r2SCAN+rVV10 gives a vacuum-separated Hf0.5Zr0.5O2 (011) slab containing 8 cation planes and constructed from the non-centrosymmetric orthorhombic structure (space group Pca2_1) (polar axis c, Hf and Zr in alternate planes, at -3% biaxial strain, bare, faces named by its polarization as cut) (remark: not checked against measurements) an in-plane stress along the cell's 5.09 Å edge (of the equally strained bulk crystal, positive if tensile) of -13.63 GPa, an in-plane stress perpendicular to the cell's 5.09 Å edge (of the equally strained bulk crystal, positive if tensile) of -11.32 GPa and an in-plane shear stress magnitude along the cell's 5.09 Å edge (of the equally strained bulk crystal) of 0.10 GPa.
r2SCAN+rVV10 gives a vacuum-separated HfO2 (101) slab containing 8 cation planes and constructed from the non-centrosymmetric orthorhombic structure (space group Pca2_1) (polar c direction, ε∥ = +1.5% (biaxial), each 37 Å² cell carrying 1 extra OH⁻ on its positive surface and 1 extra H⁺ on its negative surface) (remark: not checked against measurements) an in-plane stress along the cell's 5.09 Å edge (of the equally strained bulk crystal, positive if tensile) of 6.54 GPa, an in-plane stress perpendicular to the cell's 5.09 Å edge (of the equally strained bulk crystal, positive if tensile) of 5.15 GPa, an in-plane shear stress magnitude along the cell's 5.09 Å edge (of the equally strained bulk crystal) of 0.05 GPa, a surface stress along the cell's 5.09 Å edge (positive if tensile) of -2.45 N/m, a surface stress perpendicular to the cell's 5.09 Å edge (positive if tensile) of 2.09 N/m and a magnitude of the shear surface stress along the cell's 5.09 Å edge of 0.62 N/m.